According to B2GP-PLYP-D3(BJ)//ωB97X-D3(BJ), the gas-phase dissociation BCl(NH2)2 → B(NH2)2 + Cl (remark: not checked against measurements) has a bond dissociation energy at 0 K of 5.23 eV. At the ωB97M-V//ωB97X-D3(BJ) level, the gas-phase dissociation Hdmae → dmae + H (parent molecule: 2-dimethylaminoethanol, dmae: 2-dimethylaminoethoxyl radical) (remark: not checked against measurements) shows a bond dissociation energy at 0 K of 4.41 eV. According to r2SCAN-D4//ωB97X-D3(BJ), the gas-phase dissociation RuI2(CO)4 → RuI2(CO)3 + CO (remark: not checked against measurements) has a bond dissociation energy at 0 K of 1.40 eV. According to ωB97M-V//ωB97X-D3(BJ), the gas-phase dissociation SiH3Me → SiH3 + CH3 (remark: not checked against measurements) has a bond dissociation energy at 0 K of 3.82 eV. At the PBE0-D3(BJ)//ωB97X-D3(BJ) level, the gas-phase dissociation TaCl5(NCMe) → TaCl5 + MeCN (NCMe: acetonitrile) (remark: not checked against measurements) shows a bond dissociation energy at 0 K of 0.86 eV. At the B2GP-PLYP-D3(BJ)//ωB97X-D3(BJ) level, the gas-phase dissociation ZrF4(py) → ZrF4 + pyridine (py: pyridine) (remark: not checked against measurements) shows a bond dissociation energy at 0 K of 1.14 eV. According to CCSD(T)//ωB97X-D3(BJ), the YF₂ + F channel of gas-phase YF₃ dissociation (remark: not checked against measurements) has a bond dissociation energy at 0 K of 6.70 eV. At the CCSD(T)//ωB97X-D3(BJ) level, the gas-phase dissociation CNMe → NMe + C (parent molecule: methyl isocyanide) (remark: not checked against measurements) shows a bond dissociation energy at 0 K of 8.70 eV. According to ωB97M-V//ωB97X-D3(BJ), the gas-phase dissociation BMe(NEt2) → B(NEt2) + CH3 (remark: not checked against measurements) has a bond dissociation energy at 0 K of 2.81 eV. At the ωB97M-V//ωB97X-D3(BJ) level, the gas-phase dissociation HfCpH → HfCp + H (remark: not checked against measurements; a ground state's spin is unsure; spin-contaminated; a structure keeps a stray imaginary mode) shows a bond dissociation energy at 0 K of 3.10 eV. According to B2GP-PLYP-D3(BJ)//ωB97X-D3(BJ), the gas-phase dissociation Ru(chd)(CO) → Ru(CO) + chd (chd: 1,3-cyclohexadiene) (remark: not checked against measurements) has a bond dissociation energy at 0 K of 2.97 eV. At the PBE0-D3(BJ)//ωB97X-D3(BJ) level, the gas-phase dissociation Te(OH)(OEt) → Te(OH) + OEt (remark: not checked against measurements; a structure keeps a stray imaginary mode) shows a bond dissociation energy at 0 K of 2.20 eV.